Computed values

1. Mn⁴⁺-doped K2SiF6 at 2 GPa: embedded-cluster CASCI(3,5) on r2SCAN orbitals ²E_g energy level 1.804 eV, ⁴T_2 Stokes shift 0.375 eV, E_em 1.804 eV